Computed values

compound, case, theory, remark, isotropic ⁶⁹Ga hyperfine coupling a [MHz], axial ⁶⁹Ga hyperfine coupling b (A∥ = a + 2b) [MHz]
gallium nitride, "Ga vacancy, charge 0, spin 3/2, about C3v symmetry, nucleus: Ga with 4 N at 1.95 to 1.96 Å, 3.56 Å from the atom with the most spin, mean of 3 alike", DD-PBE0 on HSE06 geometries, the isotropic part lacks core polarization, -2.52, 0.17
monoclinic gallium oxide, "defect pair of C substituting for O and C substituting for O, charge -1, spin 1/2, on the O site with 3 Ga at a mean 1.87 Å and the O site with 3 Ga at a mean 1.87 Å, about C2h symmetry, nucleus: Ga with 3 O at 1.85 to 1.87 Å and 1 C at 1.99 Å, 1.99 Å from the atom with the most spin, mean of 4 alike", DFT-HSE06, the isotropic part lacks core polarization, 532, 29.2